Simulation summary

Within scalar-relativistic r2SCAN, a free pair of neutral boron and copper atoms (lowest electronic state found, spin-unrestricted) is found to have an expectation value of S² at a separation of 0.8 Å of 2.01, an expectation value of S² at a separation of 0.9 Å of 2.01, an expectation value of S² at a separation of 1 Å of 2.01, an expectation value of S² at a separation of 1.1 Å of 2.01, an expectation value of S² at a separation of 1.2 Å of 2.02 and an expectation value of S² at a separation of 1.3 Å of 2.02.
Within scalar-relativistic r2SCAN, a free pair of neutral magnesium and lutetium atoms (lowest electronic state found, spin-unrestricted) is found to have an expectation value of S² at a separation of 0.6 Å of 0.75, an expectation value of S² at a separation of 0.7 Å of 0.76, an expectation value of S² at a separation of 0.8 Å of 0.76, an expectation value of S² at a separation of 0.9 Å of 3.81, an expectation value of S² at a separation of 1 Å of 3.84 and an expectation value of S² at a separation of 1.1 Å of 3.78.
Within scalar-relativistic r2SCAN, an isolated pair of neutral Sr and Xe atoms (lowest electronic state found, spin-unrestricted) is found to have an expectation value of S² at a separation of 3.75 Å of 0.00, an expectation value of S² at a separation of 4 Å of 0.00 and an expectation value of S² at a separation of 4.4 Å of 0.00.
Within scalar-relativistic r2SCAN, an isolated pair of neutral He and Sr atoms (lowest electronic state found, spin-unrestricted) is found to have an expectation value of S² at a separation of 1.3 Å of 0.00, an expectation value of S² at a separation of 1.4 Å of 0.00, an expectation value of S² at a separation of 1.5 Å of 0.00, an expectation value of S² at a separation of 1.6 Å of 0.00, an expectation value of S² at a separation of 1.8 Å of 0.00 and an expectation value of S² at a separation of 2 Å of 0.00.
a free pair of neutral sodium and zirconium atoms (lowest electronic state found, spin-unrestricted) was studied in scalar-relativistic r2SCAN, where its expectation value of S² at a separation of 1.1 Å equals 0.79, its expectation value of S² at a separation of 1.2 Å equals 3.92, its expectation value of S² at a separation of 1.3 Å equals 3.92, its expectation value of S² at a separation of 1.4 Å equals 3.84, its expectation value of S² at a separation of 1.5 Å equals 3.84 and its expectation value of S² at a separation of 1.6 Å equals 3.84.
Within scalar-relativistic r2SCAN, an isolated pair of neutral Rb and Ba atoms (lowest electronic state found, spin-unrestricted) is found to have an expectation value of S² at a separation of 0.8 Å of 0.76, an expectation value of S² at a separation of 0.9 Å of 0.76, an expectation value of S² at a separation of 1 Å of 0.76, an expectation value of S² at a separation of 1.1 Å of 0.76, an expectation value of S² at a separation of 1.2 Å of 0.76 and an expectation value of S² at a separation of 1.3 Å of 0.82.
a free pair of neutral gallium and tin atoms (lowest electronic state found, spin-unrestricted) was studied in scalar-relativistic r2SCAN, where its expectation value of S² at a separation of 2.2 Å equals 3.75 and its expectation value of S² at a separation of 2.4 Å equals 3.76.
a free pair of neutral arsenic and bismuth atoms (lowest electronic state found, spin-unrestricted) was studied in scalar-relativistic r2SCAN, where its expectation value of S² at a separation of 0.8 Å equals 0.00, its expectation value of S² at a separation of 0.9 Å equals 0.00, its expectation value of S² at a separation of 1 Å equals 0.00, its expectation value of S² at a separation of 1.1 Å equals 0.00, its expectation value of S² at a separation of 1.2 Å equals 0.00 and its expectation value of S² at a separation of 1.3 Å equals 0.00.
an isolated pair of neutral Ne and Cs atoms (lowest electronic state found, spin-unrestricted) was studied in scalar-relativistic r2SCAN, where its expectation value of S² at a separation of 1.2 Å equals 0.75, its expectation value of S² at a separation of 1.3 Å equals 0.75, its expectation value of S² at a separation of 1.4 Å equals 0.75, its expectation value of S² at a separation of 1.5 Å equals 0.75, its expectation value of S² at a separation of 1.6 Å equals 0.75 and its expectation value of S² at a separation of 1.8 Å equals 0.75.
Within scalar-relativistic r2SCAN, an isolated pair of neutral Fe and La atoms (lowest electronic state found, spin-unrestricted) is found to have an expectation value of S² at a separation of 0.3 Å of 3.76, an expectation value of S² at a separation of 0.35 Å of 0.75, an expectation value of S² at a separation of 0.4 Å of 0.75, an expectation value of S² at a separation of 0.45 Å of 3.76, an expectation value of S² at a separation of 0.5 Å of 3.76 and an expectation value of S² at a separation of 0.6 Å of 0.76.
an isolated pair of neutral Ge and Cd atoms (lowest electronic state found, spin-unrestricted) was studied in scalar-relativistic r2SCAN, where its expectation value of S² at a separation of 2.4 Å equals 2.01.
a free pair of neutral hydrogen and nickel atoms (lowest electronic state found, spin-unrestricted) was studied in scalar-relativistic r2SCAN, where its expectation value of S² at a separation of 0.6 Å equals 0.75, its expectation value of S² at a separation of 0.7 Å equals 0.75, its expectation value of S² at a separation of 0.8 Å equals 0.75, its expectation value of S² at a separation of 0.9 Å equals 0.76, its expectation value of S² at a separation of 1 Å equals 0.76 and its expectation value of S² at a separation of 1.1 Å equals 0.76.
Within scalar-relativistic r2SCAN, a free pair of neutral xenon and osmium atoms (lowest electronic state found, spin-unrestricted) is found to have an expectation value of S² at a separation of 2.6 Å of 6.01, an expectation value of S² at a separation of 2.8 Å of 6.01, an expectation value of S² at a separation of 3 Å of 6.01 and an expectation value of S² at a separation of 3.25 Å of 6.01.
a free pair of neutral vanadium and hafnium atoms (lowest electronic state found, spin-unrestricted) was studied in scalar-relativistic r2SCAN, where its expectation value of S² at a separation of 1.3 Å equals 0.75, its expectation value of S² at a separation of 1.4 Å equals 0.75, its expectation value of S² at a separation of 1.5 Å equals 1.76, its expectation value of S² at a separation of 1.6 Å equals 3.76, its expectation value of S² at a separation of 1.8 Å equals 3.78 and its expectation value of S² at a separation of 2 Å equals 3.95.
Within scalar-relativistic r2SCAN, an isolated pair of neutral Si and V atoms (lowest electronic state found, spin-unrestricted) is found to have an expectation value of S² at a separation of 0.45 Å of 0.76, an expectation value of S² at a separation of 0.5 Å of 0.76, an expectation value of S² at a separation of 0.6 Å of 0.76, an expectation value of S² at a separation of 0.7 Å of 3.76, an expectation value of S² at a separation of 0.8 Å of 4.03 and an expectation value of S² at a separation of 0.9 Å of 3.81.
Within scalar-relativistic r2SCAN, a free pair of neutral zirconium and platinum atoms (lowest electronic state found, spin-unrestricted) is found to have an expectation value of S² at a separation of 1.4 Å of 2.00, an expectation value of S² at a separation of 1.5 Å of 2.00, an expectation value of S² at a separation of 1.6 Å of 2.01, an expectation value of S² at a separation of 1.8 Å of 2.01 and an expectation value of S² at a separation of 2 Å of 2.01.
an isolated pair of neutral Cl and Tc atoms (lowest electronic state found, spin-unrestricted) was studied in scalar-relativistic r2SCAN, where its expectation value of S² at a separation of 1.2 Å equals 0.00, its expectation value of S² at a separation of 1.3 Å equals 6.01, its expectation value of S² at a separation of 1.4 Å equals 6.01, its expectation value of S² at a separation of 1.5 Å equals 6.02, its expectation value of S² at a separation of 1.6 Å equals 6.02 and its expectation value of S² at a separation of 1.8 Å equals 6.02.
Within scalar-relativistic r2SCAN, a free pair of neutral gallium and palladium atoms (lowest electronic state found, spin-unrestricted) is found to have an expectation value of S² at a separation of 1.3 Å of 0.76, an expectation value of S² at a separation of 1.4 Å of 0.76, an expectation value of S² at a separation of 1.5 Å of 0.76, an expectation value of S² at a separation of 1.6 Å of 0.76, an expectation value of S² at a separation of 1.8 Å of 0.76 and an expectation value of S² at a separation of 2 Å of 0.76.
Within scalar-relativistic r2SCAN, a free pair of neutral manganese and molybdenum atoms (lowest electronic state found, spin-unrestricted) is found to have an expectation value of S² at a separation of 0.6 Å of 3.76, an expectation value of S² at a separation of 0.7 Å of 0.79, an expectation value of S² at a separation of 0.8 Å of 0.79, an expectation value of S² at a separation of 0.9 Å of 0.80, an expectation value of S² at a separation of 1 Å of 0.85 and an expectation value of S² at a separation of 1.1 Å of 0.93.
an isolated pair of neutral Rb and Cs atoms (lowest electronic state found, spin-unrestricted) was studied in scalar-relativistic r2SCAN, where its expectation value of S² at a separation of 2.4 Å equals 0.00, its expectation value of S² at a separation of 2.6 Å equals 0.00, its expectation value of S² at a separation of 2.8 Å equals 0.00, its expectation value of S² at a separation of 3 Å equals 0.00, its expectation value of S² at a separation of 3.25 Å equals 0.00 and its expectation value of S² at a separation of 3.5 Å equals 0.00.
a free pair of neutral sulfur and arsenic atoms (lowest electronic state found, spin-unrestricted) was studied in scalar-relativistic r2SCAN, where its expectation value of S² at a separation of 1.1 Å equals 0.76, its expectation value of S² at a separation of 1.2 Å equals 0.76, its expectation value of S² at a separation of 1.3 Å equals 0.76, its expectation value of S² at a separation of 1.4 Å equals 0.76, its expectation value of S² at a separation of 1.5 Å equals 0.76 and its expectation value of S² at a separation of 1.6 Å equals 0.76.
Within scalar-relativistic r2SCAN, a free pair of neutral zinc and zirconium atoms (lowest electronic state found, spin-unrestricted) is found to have an expectation value of S² at a separation of 1.3 Å of 6.03, an expectation value of S² at a separation of 1.4 Å of 6.01, an expectation value of S² at a separation of 1.5 Å of 6.01, an expectation value of S² at a separation of 1.6 Å of 6.01, an expectation value of S² at a separation of 1.8 Å of 6.01 and an expectation value of S² at a separation of 2 Å of 6.01.
Within scalar-relativistic r2SCAN, a free pair of neutral lutetium and bismuth atoms (lowest electronic state found, spin-unrestricted) is found to have an expectation value of S² at a separation of 1.6 Å of 0.00, an expectation value of S² at a separation of 1.8 Å of 0.00, an expectation value of S² at a separation of 2 Å of 0.00, an expectation value of S² at a separation of 2.2 Å of 0.00, an expectation value of S² at a separation of 2.4 Å of 0.00 and an expectation value of S² at a separation of 2.6 Å of 0.00.
a free pair of neutral tellurium and cesium atoms (lowest electronic state found, spin-unrestricted) was studied in scalar-relativistic r2SCAN, where its expectation value of S² at a separation of 1.4 Å equals 0.75, its expectation value of S² at a separation of 1.5 Å equals 0.75, its expectation value of S² at a separation of 1.6 Å equals 0.75, its expectation value of S² at a separation of 1.8 Å equals 0.75, its expectation value of S² at a separation of 2 Å equals 0.75 and its expectation value of S² at a separation of 2.2 Å equals 0.75.